Computed values

At the DFT-PBEsol level, anti-site disordering in orthorhombic SiTi (Pnma) (LRO parameter 0.90, ordered = 1, random = 0) shows a closest Si···Si contact of 2.27 Å, a d$_{min}$(Si–Ti) of 2.40 Å and a closest Ti···Ti contact of 2.42 Å.
According to DFT-PBEsol, Si randomly substituted for Mo in cubic Mo (Im-3m) (defect-to-lattice-site ratio 3.0:100) has a closest Si···Si contact of 2.83 Å, a d$_{min}$(Si–Mo) of 2.65 Å and a closest Mo···Mo contact of 2.65 Å.
At the DFT-PBEsol level, anti-site disordering in orthorhombic Ni$_2$Si (Pnma) (LRO parameter 0.91, ordered = 1, random = 0) shows a closest Si···Si contact of 2.40 Å, a d$_{min}$(Si–Ni) of 2.21 Å and a closest Ni···Ni contact of 2.33 Å.
At the DFT-PBEsol level, vacancies created by randomly removing Si atoms in cubic Mo$_3$Si (Pm-3n) (c = 6.2/100 per lattice site, or 25% relative to Si sites only) shows a closest Si···Si contact of 4.09 Å, a d$_{min}$(Si–Mo) of 2.66 Å and a closest Mo···Mo contact of 2.31 Å.
At the DFT-PBEsol level, Zr randomly substituted for Si in orthorhombic SiZr (Cmcm) (c = 6.2/100 per lattice site, or 12% relative to Si sites only) shows a closest Si···Si contact of 2.35 Å, a d$_{min}$(Si–Zr) of 2.56 Å and a closest Zr···Zr contact of 2.55 Å.
At the DFT-PBEsol level, randomly placed Pt vacancies in Pt2Si (I4/mmm) (6.1 per 100 lattice sites, or 9% of the Pt sites) (remark: even the perfect host changes shape in PBEsol, so it may not keep this structure) shows a closest Si···Si contact of 3.57 Å, a d$_{min}$(Si–Pt) of 2.33 Å and a closest Pt···Pt contact of 2.74 Å.
At the DFT-PBEsol level, vacancies created by randomly removing Pd atoms in hexagonal Pd$_2$Si (P-62m) (c = 5.8/100 per lattice site, or 9% relative to Pd sites only) (remark: a cell changed shape, which a film might not allow) shows a closest Si···Si contact of 2.86 Å, a d$_{min}$(Si–Pd) of 2.32 Å and a closest Pd···Pd contact of 2.72 Å.
According to DFT-PBEsol, amorphous W48Si12N40 (melt-quenched) (remark: a learned potential made the glass) has a Si–Si distance of closest approach of 2.36 Å, a minimum Si–N nearest-neighbour separation of 1.67 Å, a minimum Si–W nearest-neighbour separation of 2.36 Å, a N–N distance of closest approach of 2.42 Å, a minimum N–W nearest-neighbour separation of 1.87 Å and a W–W distance of closest approach of 2.46 Å.
According to DFT-PBEsol, vacancies created by randomly removing W atoms in tetragonal Si$_3$W$_5$ (I4/mcm) (c = 6.2/100 per lattice site, or 10% relative to W sites only) has a closest Si···Si contact of 2.36 Å, a d$_{min}$(Si–W) of 2.43 Å and a closest W···W contact of 2.42 Å.
According to DFT-PBEsol, anti-site disordering in cubic SiV$_3$ (Pm-3n) (LRO parameter 0.75, ordered = 1, random = 0) has a closest Si···Si contact of 2.36 Å, a d$_{min}$(Si–V) of 2.34 Å and a closest V···V contact of 2.26 Å.
At the DFT-PBEsol level, Si randomly substituted for Ti in cubic CTi (Fm-3m) (c = 2.9/100 per lattice site, or 6% relative to Ti sites only) shows a closest Si···Si contact of 3.02 Å, a d$_{min}$(Si–Ti) of 2.98 Å, a d$_{min}$(Si–C) of 2.06 Å, a closest Ti···Ti contact of 2.99 Å, a d$_{min}$(Ti–C) of 2.13 Å and a closest C···C contact of 2.80 Å.
According to DFT-PBEsol, randomly placed Si atoms on Ta sites in Ta2N (P-3m1) (6.1 per 100 lattice sites, or 9% of the Ta sites) (remark: many defects may have changed form on relaxing; a cell changed shape, which a film might not allow) has a closest Si···Si contact of 2.36 Å, a d$_{min}$(Si–N) of 1.75 Å, a d$_{min}$(Si–Ta) of 2.51 Å, a closest N···N contact of 2.59 Å, a d$_{min}$(N–Ta) of 2.03 Å and a closest Ta···Ta contact of 2.81 Å.
At the DFT-PBEsol level, randomly placed Si vacancies in OsSi (Pm-3m) (6.1 per 100 lattice sites, or 12% of the Si sites) shows a closest Si···Si contact of 2.78 Å, a d$_{min}$(Si–Os) of 2.39 Å and a closest Os···Os contact of 2.36 Å.
According to DFT-PBEsol, vacancies created by randomly removing Si atoms in cubic RuSi (Pm-3m) (c = 6.1/100 per lattice site, or 12% relative to Si sites only) has a closest Si···Si contact of 2.78 Å, a d$_{min}$(Si–Ru) of 2.37 Å and a closest Ru···Ru contact of 2.33 Å.
At the DFT-PBEsol level, vacancies created by randomly removing Si atoms in cubic Cr$_3$Si (Pm-3n) (c = 6.2/100 per lattice site, or 25% relative to Si sites only) shows a closest Si···Si contact of 3.74 Å, a d$_{min}$(Si–Cr) of 2.44 Å and a closest Cr···Cr contact of 2.09 Å.